HSE06 on r²SCAN geometries predicts that a Ga atom (bonded to 4 O; 3.50 Å from the defect) at an O vacancy (charge 0; the missing O was bonded to 1 In, 1 Ga and 1 Zn; nearest metals Ga at 1.5 Å, Zn at 1.8 Å, In at 1.8 Å, In at 3.4 Å and Zn at 3.4 Å) in amorphous phase of InGaZnO$_4$ (3 K/ps quench) (remark: such values missed their lab check; a learned potential made the glass) has a quadrupole coupling C_Q of ⁷¹Ga of 15.9 MHz.